Computed values

| crystal | system | theory | remark | total binding energy of the two co-adsorbed molecules before reaction (negative if bound) [eV] |
|---|---|---|---|---|
| amorphous SiO2 with an OH coverage of 4.1 nm⁻² | etch step (*O)3Si(OH) + HF(g) + NH3(g) → (*O)3SiF + H2O(g) + NH3(g) (HF replacing OH, with NH3 as the proton's relay), at a site where one Si atom starts bonded to O at 1.60, O at 1.63, O at 1.64, O at 1.64 Å, 1.45 nm² cell | RPBE//r²SCAN+rVV10 | not checked against measurements; a proton is already shared or passed in the adsorbed state; one patch of a glass that a learned potential made; one site of one small amorphous model; the surface is metastable, as it has a lower form | -1.20 |